formula  space group  system  method  remark  result  measured
lead hafnate (PbHfO3)  #11  (010) face, t_film = 6.9 Å  r2SCAN  -  E_vac − E_CBM 2.24 eV  -
Sn2CaBa3O9  #164  neutral point defect V_Ba (site 1 of 2), simulation box of 30 atoms  HSE06  -  DOS near EF (about ±0.4 eV) 0.706 states/eV per atom  -
Nb2HfK3O9  #164  neutral point defect Nb_i, relative to the pure elements, supercell of 30 atoms  rMS-RPBEl  doubtful: it includes the strain energy of another functional's geometry  defect formation enthalpy ΔHf 0.01 eV  -
ordered RuGe0.125Si0.875  #123  -  SevenNet-l3i5 (machine-learned potential)  -  elastic stiffness constant C44 54.55 GPa; Voigt-Reuss-Hill Poisson ratio ν_VRH 0.394  -
AuRuLa4  #15  -  PET-OMAD-S (machine-learned potential)  without LO-TO splitting  highest Γ-point phonon frequency 152 1/cm  -
Al5S8  F-43m  -  HISS  -  DOS near EF (about ±0.4 eV) 0.353 states/eV per atom  -
LaPd7As2  I4/mmm  (100) surface, 8.3 Å film  HSE06  -  work function φ 4.05 eV  -
ordered CaIn0.5Ga0.5N  #99  point defect Y_Ca (site 1 of 2), 1 out of 8  r²SCAN+SOC  doubtful: it includes the strain energy of another functional's geometry  substitution energy E_sub -1.65 eV  -
Nb16Y2C9  #12  pair arrangement: intermediate  r2SCAN  doubtful  E_int of the pair (< 0 for attraction) -0.158 eV  -
Ba2Zn2AsSbF2  P4mm  -  LDA  -  calculated energy gap between occupied and unoccupied states 0.000 eV  -
Zn8ScMg3  #156  neutral point defect Mg_Zn (site 2 of 4), simulation box of 36 atoms  HSE06  -  DOS near EF (about ±0.4 eV) 0.287 states/eV per atom  -
ZnCa4O5  #79  -  PBEsol  -  effective mass of electrons 0.41 m_0  -
Sr2GaAl7  P-4m2  -  HSE03  -  DOS near EF (about ±0.4 eV) 0.223 states/eV per atom  -
Hg3AsS4Cl  #186  point defect I_Cl, 1 out of 4  HSE06  -  a-axis lattice constant 7.491 Å; cell length c 10.09 Å; ⟨d⟩ from the doped site to its 3 NNs 3.144 Å; change in average atomic volume 2.915 %  -
Nb10Ti  #12  point defect Sc_Nb (site 1 of 5), 1 out of 30  r²SCAN+rVV10  -  DOS near EF (about ±0.4 eV) 1.370 states/eV per atom  -
Al2InNP2  #119  (100) face, t_film = 3.7 Å  HSE06  -  calculated band gap 1.66 eV  -
Zr2N2O  #139  -  LDA  -  calculated band gap 1.51 eV  -
Sn3InPt12  #123  point defect Pd_Pt (site 1 of 5), 1 out of 24  PBEsol  -  substitution energy E_sub -0.15 eV  -
ordered In0.2Ga0.2Al0.6As  #8  -  HSE06  -  heat of formation -0.53 eV per atom  -
calcium pyroniobate (Ca2Nb2O7)  #227  point defect Fe_Nb, 1 out of 8  PBE0  doubtful  calculated largest energy gap near the Fermi level 1.405 eV  undoped Ca2Nb2O7 (phase not stated): band gap = 4.3 eV (powder)
CoFe2Se4  C2/m  (010) surface, 5.2 Å film  PBEsol  -  surface energy per unit area 0.66 J/m²  -
Cd5HgSSe5  R3  neutral H interstitial, 24-atom cell  LDA  doubtful: the moment doesn't fit the electron count, so bands are partly filled on this k-mesh  total magnetic moment per cell 0.541 Bohr magnetons; largest single-site spin moment (m_max) 0.112 Bohr magnetons  -
CoSr3C3N3  #176  (0001) face, t_film = 5.3 Å  GAM  -  E_vac − E_CBM 2.13 eV  -
Pt3SrP  #12  neutral point defect V_Sr, relative to the pure elements, supercell of 30 atoms  SCAN+rVV10  doubtful: it includes the strain energy of another functional's geometry  defect formation enthalpy ΔHf 4.31 eV  -
Cr2Ta  #227  point defect Pt_Ta, 1 out of 8  r2SCAN  -  DOS near EF (about ±0.4 eV) 0.899 states/eV per atom  -
Nb2CSSe  #156  freestanding sheet, 3L  r²SCAN+D3(BJ)  -  calculated band gap 0.00 eV  -
CuCoLa2O6  #148  (11-20) face, t_film = 8.2 Å  r2SCAN  doubtful  calculated band gap 0.35 eV  -
silver antimonate (AgSbO3)  #12  point defect As_Sb, 1 out of 6  DD-RSH-CAM  -  calculated largest energy gap near the Fermi level 3.359 eV; calculated energy gap between occupied and unoccupied states 3.359 eV  undoped AgSbO3 (phase not stated): band gap = 2.58 eV
YLaCa2  #99  -  r²SCAN+SOC  doubtful: it includes the strain energy of another functional's geometry  heat of formation 0.05 eV per atom  -
Al5CuTa2  #123  neutral point defect Cu_Ta (next to 8 Al and 4 Cu), relative to the pure elements, supercell of 32 atoms  PBEsol  -  defect formation enthalpy ΔHf 0.40 eV  -
Fe2CuMn3Ge6  #12  -  PBEsol  -  heat of formation -0.14 eV per atom  -
ZnYSbO  #129  neutral point defect V_Sb, relative to the pure elements, supercell of 32 atoms  PBEsol  -  defect formation enthalpy ΔHf 1.15 eV  -